First-principles data

The recoil ejection of Br from the surface of (111)-oriented Si slab terminated with one H per top atom and then given 7.8 Br-for-H substitutions per nm² (topmost Br, bonded to 1 surface Si atom, initial velocity along the outward normal, 1.15 nm² supercell, T = 0 K) was studied in DFT (r2SCAN) (remark: Bader's method divides the host's own bonds unreliably), where its mean partial charge from Bader analysis on the silicon attached to it before momentum transfer equals 0.67 e.